amorphous Ti47N33O20, nspin = 1, connectivity from covalent radii with 0.45 Å tolerance on their sum by r2SCAN meta-GGA (remark: a learned potential made the glass) => mean N-Ti distance 2.10 Å, mean O-Ti distance 2.08 Å, mean Ti-Ti distance 3.08 Å